Calculated properties

Q: What does r2SCAN meta-GGA give for B2La3N4 in #71?
A: The absorption of a small sphere in water (400 to 700 nm) is 7.7 μm²/μm³ and the absorption of a small sphere in water (700 to 1350 nm) is 10 μm²/μm³.

Task: estimate the r2SCAN meta-GGA result for AsAuSc4Te2 in #10.
Answer: absorption of a small sphere in water (400 to 700 nm) 13 μm²/μm³ and absorption of a small sphere in water (700 to 1350 nm) 11 μm²/μm³

Task: estimate the r2SCAN meta-GGA result for MgHf2Pd2 in P4/mbm.
Answer: absorption of a small sphere in water (400 to 700 nm) 17 μm²/μm³ and absorption of a small sphere in water (700 to 1350 nm) 5.7 μm²/μm³

Task: estimate the r2SCAN meta-GGA result for PdSeTe in #31.
Answer: absorption of a small sphere in water (400 to 700 nm) 25 μm²/μm³ and absorption of a small sphere in water (700 to 1350 nm) 7.1 μm²/μm³

Task: estimate the r2SCAN meta-GGA result for La4S8ScY3 in #166.
Answer: absorption of a small sphere in water (400 to 700 nm) 54 μm²/μm³ and absorption of a small sphere in water (700 to 1350 nm) 5.5 μm²/μm³

Task: estimate the r2SCAN meta-GGA result for ordered CaGa1.5Al0.5 in #69.
Answer: absorption of a small sphere in water (400 to 700 nm) 17 μm²/μm³ and absorption of a small sphere in water (700 to 1350 nm) 8.3 μm²/μm³

Task: estimate the r2SCAN meta-GGA result for Mg3P2Pd7 in #65.
Answer: absorption of a small sphere in water (400 to 700 nm) 19 μm²/μm³ and absorption of a small sphere in water (700 to 1350 nm) 4.4 μm²/μm³

Task: estimate the r2SCAN meta-GGA result for AgCa3Zn8 in #160.
Answer: absorption of a small sphere in water (400 to 700 nm) 16 μm²/μm³ and absorption of a small sphere in water (700 to 1350 nm) 3.2 μm²/μm³

Task: estimate the r2SCAN meta-GGA result for Hf3NZn in #63.
Answer: absorption of a small sphere in water (400 to 700 nm) 17 μm²/μm³ and absorption of a small sphere in water (700 to 1350 nm) 6.7 μm²/μm³

Q: What does r2SCAN meta-GGA give for AlBaMg2Zn4 in #166?
A: The absorption of a small sphere in water (400 to 700 nm) is 12 μm²/μm³ and the absorption of a small sphere in water (700 to 1350 nm) is 3.3 μm²/μm³.

Q: What does r2SCAN meta-GGA give for BaCaGa2Si2 in #194?
A: The absorption of a small sphere in water (400 to 700 nm) is 11 μm²/μm³ and the absorption of a small sphere in water (700 to 1350 nm) is 9.4 μm²/μm³.

Q: What does r2SCAN meta-GGA give for BaPdSi2 in #59?
A: The absorption of a small sphere in water (400 to 700 nm) is 16 μm²/μm³ and the absorption of a small sphere in water (700 to 1350 nm) is 7.5 μm²/μm³.

Task: estimate the r2SCAN meta-GGA result for Mn6Sn6Tb in #191.
Answer: absorption of a small sphere in water (400 to 700 nm) 18 μm²/μm³ and absorption of a small sphere in water (700 to 1350 nm) 4.9 μm²/μm³

Q: What does r2SCAN meta-GGA give for AgPd5Sc3 in #193?
A: The absorption of a small sphere in water (400 to 700 nm) is 16 μm²/μm³ and the absorption of a small sphere in water (700 to 1350 nm) is 9.4 μm²/μm³.

Q: What does r2SCAN meta-GGA give for CaLa2Mg5 in #139?
A: The absorption of a small sphere in water (400 to 700 nm) is 21 μm²/μm³ and the absorption of a small sphere in water (700 to 1350 nm) is 5.5 μm²/μm³.

Task: estimate the r2SCAN+rVV10 result for rocksalt BiDy.
Answer: absorption of a small sphere in water (400 to 700 nm) 12 μm²/μm³ and absorption of a small sphere in water (700 to 1350 nm) 4.4 μm²/μm³

Task: estimate the r2SCAN meta-GGA result for Sc3SiTe2 in #12.
Answer: absorption of a small sphere in water (400 to 700 nm) 14 μm²/μm³ and absorption of a small sphere in water (700 to 1350 nm) 4.8 μm²/μm³

Task: estimate the r2SCAN+rVV10 result for BaPdSr3 in #65.
Answer: absorption of a small sphere in water (400 to 700 nm) 51 μm²/μm³ and absorption of a small sphere in water (700 to 1350 nm) 8.0 μm²/μm³

Task: estimate the r2SCAN meta-GGA result for Mg2PdZn3 in #166.
Answer: absorption of a small sphere in water (400 to 700 nm) 16 μm²/μm³ and absorption of a small sphere in water (700 to 1350 nm) 3.8 μm²/μm³

Q: What does r2SCAN meta-GGA give for ZrNiCd in Cmcm?
A: The absorption of a small sphere in water (400 to 700 nm) is 14 μm²/μm³ and the absorption of a small sphere in water (700 to 1350 nm) is 4.7 μm²/μm³.

Q: What does r2SCAN meta-GGA give for Ga4Pd3RhY2 in #115?
A: The absorption of a small sphere in water (400 to 700 nm) is 27 μm²/μm³ and the absorption of a small sphere in water (700 to 1350 nm) is 5.0 μm²/μm³.

Q: What does r2SCAN meta-GGA give for PdPt2Zn3Zr3 in #189?
A: The absorption of a small sphere in water (400 to 700 nm) is 15 μm²/μm³ and the absorption of a small sphere in water (700 to 1350 nm) is 5.8 μm²/μm³.

Q: What does r2SCAN meta-GGA give for Ag6Ca5Sr in #10?
A: The absorption of a small sphere in water (400 to 700 nm) is 44 μm²/μm³ and the absorption of a small sphere in water (700 to 1350 nm) is 9.2 μm²/μm³.

Task: estimate the r2SCAN meta-GGA result for Ir2MgSi in #63.
Answer: absorption of a small sphere in water (400 to 700 nm) 16 μm²/μm³ and absorption of a small sphere in water (700 to 1350 nm) 6.2 μm²/μm³

Q: What does r2SCAN meta-GGA give for Ge2LaRhSi in #107?
A: The absorption of a small sphere in water (400 to 700 nm) is 13 μm²/μm³ and the absorption of a small sphere in water (700 to 1350 nm) is 4.6 μm²/μm³.

Task: estimate the r2SCAN meta-GGA result for Ru2TaY in #225.
Answer: absorption of a small sphere in water (400 to 700 nm) 12 μm²/μm³ and absorption of a small sphere in water (700 to 1350 nm) 4.0 μm²/μm³

Task: estimate the r2SCAN meta-GGA result for B6Ce5Fe2 in #166.
Answer: absorption of a small sphere in water (400 to 700 nm) 12 μm²/μm³ and absorption of a small sphere in water (700 to 1350 nm) 4.6 μm²/μm³

Q: What does r2SCAN meta-GGA give for CoHf2Zn in #123?
A: The absorption of a small sphere in water (400 to 700 nm) is 13 μm²/μm³ and the absorption of a small sphere in water (700 to 1350 nm) is 5.1 μm²/μm³.

Q: What does r2SCAN meta-GGA give for SrRh2P4 in I4/mmm?
A: The absorption of a small sphere in water (400 to 700 nm) is 19 μm²/μm³ and the absorption of a small sphere in water (700 to 1350 nm) is 9.9 μm²/μm³.

Task: estimate the r2SCAN meta-GGA result for As3Cu4PSr2 in #115.
Answer: absorption of a small sphere in water (400 to 700 nm) 16 μm²/μm³ and absorption of a small sphere in water (700 to 1350 nm) 11 μm²/μm³

Q: What does r2SCAN meta-GGA give for Pt2Mo-type VNi2 in Immm?
A: The absorption of a small sphere in water (400 to 700 nm) is 8.0 μm²/μm³ and the absorption of a small sphere in water (700 to 1350 nm) is 3.5 μm²/μm³.

Task: estimate the r2SCAN meta-GGA result for B6Eu3Rh8 in #69.
Answer: absorption of a small sphere in water (400 to 700 nm) 16 μm²/μm³ and absorption of a small sphere in water (700 to 1350 nm) 5.4 μm²/μm³